[harmonic transition-state theory on optB88-vdW//rev-vdW-DF2] the reaction MoCl4* + H* → MoCl3* + HCl* on Si-terminated hexagonal MoSi2(10-11) (remark: the same calculation in rev-vdW-DF2 missed its lab check on barriers; the surface itself rearranges; the saddle is only one stage's, and another may be higher; DFT didn't follow the whole path): log10 of the forward rate constant in s⁻¹ at 200 °C, per site at unit coverages = 0.5, log10 of the forward rate constant in s⁻¹ at 300 °C, per site at unit coverages = 2.7, log10 of the forward rate constant in s⁻¹ at 400 °C, per site at unit coverages = 4.2, log10 of the reverse rate constant in s⁻¹ at 300 °C, per site at unit coverages = 4.9